| compound | space group | system | method | Debye characteristic temperature from elastic data [K] |
|---|---|---|---|---|
| InAl2AsSb2 | Cm | - | PET-OMat-S (machine-learned potential) | 257.4 |
| AlNi6Ti5 | Immm | on the lattice of Ti5Ru6Al | PBEsol | 343.8 |
| Cu5Rh | Cmmm | - | r²SCAN | 341.6 |
| Hg2Ca3As4 | C2/m | on the lattice of Ca3Zn2As4 | PBEsol | 264.1 |
| Sc2SbS | R-3m | - | PBEsol | 385.4 |
| MoP2 | C2/m | - | MACE-MPA-0 (machine-learned potential) | 523.1 |
| CoTiGe | P6_3mc | - | HSE06 | 437.6 |
| InMnHf2 | P4/mmm | - | AM05 | 263.8 |